When Mg2SnBr6 (C2/m, monoclinic) is calculated with r²SCAN+D3(BJ), the hole mass (harmonic mean over directions) is 0.975 m_e.
We ran PBE0@PBE on a sheet of Sb2Te3 (Pnma, orthorhombic) (2-layer slab) and found that its electron affinity is 3.65 eV.
We ran DFT (LDA) on P substituting for S in Hg4STe3 (I-42m) (1 in 4) and found that its substitution energy is 0.96 eV.
When Au is calculated with DFT-PBE, the density of states within about 0.4 eV of the Fermi level is 0.291 states/eV per atom.